amorphous SiO2 slab bearing 4.1 OH per square nanometer of surface, those unreacted O-H bonds that were held in place (2 per cell) around the step O-H* + SiH3(NiPr2) → O-SiH3* + HNiPr2, 1.5 nm² cell; finite-field PBEsol (remark: not checked against measurements; one small patch, and a learned potential made the glass; the product may have lower forms; each bond is taken as a local mode); combined infrared band strength of their stretches following the step, for polarisation normal to the surface: 14 km/mol